Cu₂GaAlSe₂S₂ in C2, #5 by r²SCAN (remark: signs depend on the cell's orientation) -> ions' part of the Pockels coefficient (r43) 0.67 pm/V, ions' part of the Pockels coefficient (r32) 0.60 pm/V, ions' part of the Pockels coefficient (r61) -0.77 pm/V, ions' part of the Pockels coefficient (r12) -0.71 pm/V, ions' part of the Pockels coefficient (r22) -0.03 pm/V, ions' part of the Pockels coefficient (r41) -0.03 pm/V
AgGa₅S₈ in P4̄2m, #111 by r²SCAN (remark: signs depend on the cell's orientation) -> ions' part of the Pockels coefficient (r41) 0.74 pm/V, ions' part of the Pockels coefficient (r63) 0.25 pm/V